Calculated properties

ZrO2, (001) slab, ~8 Å thick / SCAN / IP: 7.4 eV
BiSbSTe2 (space group R3m), isolated sheet, 3L / r2SCAN+rVV10 (remark: doubtful) / IP: 5.8 eV